[GGA-PBEsol] ZrTi2Ta2N5 (space group R3m): formation energy = -1.59 eV/atom